eta-Ti3NiAl2N | r2SCAN meta-GGA | resistivity rise at 300 K: 0.43 % per K | resistivity at 77 K: 5.4 μΩ cm | resistivity of 8nm wire along best of three axes at 300 K: 130 μΩ cm | current weighted mean free path at 300 K: 6.5 nm | Drude lifetime at 300 K: 27 fs | electronic thermal conductivity by Wiedemann Franz at 300 K: 10 W/(m K)